DFT results

1. CaScLiS3 in C2/m: r2SCAN V/N 19 Å^3/atom
2. Mg$_{2}$Si$_{2}$PAs$_{3}$ in C2: HSE06 formation energy per atom -0.4 eV atom⁻¹